Calculated properties

1. BaZn2GaSn (I4mm): r2SCAN phonon-limited resistivity at 300 K 28.1 μΩ cm
2. Y3HfZn4 (P4/mmm): MACE-MPA-0 (machine-learned potential) energy of formation -0.30 eV/atom
3. WCoPt (Imm2): HSE06 (remark: without LO-TO splitting) top optical phonon 244 cm-1
4. TiCu3 (Pmmn), -2% uniaxial strain along [010]: PET-OMAD-S (machine-learned potential) energy relative to the unstrained cell 1.893 meV/atom, uniaxial stress, positive in tension -2.338 GPa
5. SnTl2Se2O8 (R-3m): r2SCAN volume 16.3 Å³/atom
6. Ca3Sn2O7 (Cmmm): PBEsol mean electron mass 0.28 m_e
7. Ga5Sb3Se3 (Pmm2): PET-OMAD-S (machine-learned potential) bulk modulus 32 GPa
8. Pt2Ga2Al (P-3m1), at the lattice parameters of Ni2Ga2Al: HSE06 calculated band gap 0.00 eV
9. Sc3Se2Te2 (C2/m): SevenNet-l3i5 (machine-learned potential) (remark: without LO-TO splitting) top optical phonon 220 cm-1
10. TiIr7 (Fm-3m): r²SCAN+rVV10 volume 14.2 Å³/atom
11. HgGaAlS3Se (P1), -3% biaxial strain in (010), no Poisson relaxation: SevenNet-l3i5 (machine-learned potential) energy relative to the unstrained cell 12.80 meV/atom, mean in-plane stress, positive in tension -3.005 GPa
12. HfVI6 (C2/m), -0.75% equibiaxial strain in (0001): rVV10 highest zone-centre vibration of the computed cell 204.1 cm⁻¹, largest spin moment on one atom 2.494 μB, energy relative to the unstrained cell 0.460 meV/atom, mean in-plane stress, positive in tension -0.272 GPa
13. Zr2IrNi3 (R-3m): SevenNet-0 (machine-learned potential) elastic constant C44 40.48 GPa, Poisson's ratio (Hill average) 0.377, longitudinal speed of sound in a polycrystal 4.884 km/s, transverse speed of sound in a polycrystal 2.169 km/s, elastic Debye temperature 297.5 K
14. ordered Rb0.5Na0.5MgSb (P4mm): SG4 energy of formation -0.48 eV/atom
15. Cu2Te2S (C2/m), -1.5% biaxial strain in the (001) plane: HSE06 volume 22.7 Å³/atom
16. Sn2TiS3Se3 (P3m1), at 1 gigapascals: rVV10 (remark: without LO-TO splitting) top optical phonon 321 cm-1
17. CaZnGa3 (I-4m2): WC calculated band gap 0.00 eV
18. ordered Sr0.5Ca1.5Bi3 (C2): PBEsol volume 32.1 Å³/atom
19. K2CdSnS4 (I-4): optB88-vdW (remark: doubtful: the cell is unstable against strain in DFT) elastic constant C11 58.57 GPa, elastic constant C12 22.15 GPa, elastic constant C13 19.05 GPa, elastic constant C33 21.86 GPa, elastic constant C44 9.77 GPa
20. Li2CdSiSe3Te (Cm): optB88-vdW (remark: doubtful: it includes the strain energy of another functional's geometry) energy of formation -0.76 eV/atom
21. Bi3InSe6 (R3m): r²SCAN+D3(BJ)+SOC volume 27.9 Å³/atom
22. PbB2HfSe6 (R-3): MACE-MPA-0+D3(BJ) (machine-learned potential) energy of formation -0.44 eV/atom
23. Cu2HgSiS4 (Pc), +3% shear strain between [001] and [010]: optB88-vdW calculated smallest direct gap 0.668 eV
24. AuInSn (P4/nmm): HSEsol density of states within about 0.2 eV of the Fermi level 0.329 states/eV per atom